[r²SCAN] trigonal Bi3BaK2O9 (space group #164): volume = 15.2 Å³/atom